| compound | system | method | Wiberg bond order (WBO) of the silicon–oxygen bond to the leaving group | central Si atomic charge (IAO) [e] | IAO charge q(O) of the leaving atom [e] |
|---|---|---|---|---|---|
| second activated complex formed as NH3 splits the silicon–oxygen bond of Si(OSiH3)3-OH (a cluster mimicking SiO2) in aqueous solution | 3 further explicit waters, etchant at 1 mol/L, associative path; at this point: 2 H transfers | ωB97M-V/SMD//B3LYP-D4 | 0.65 | 1.82 | -0.87 |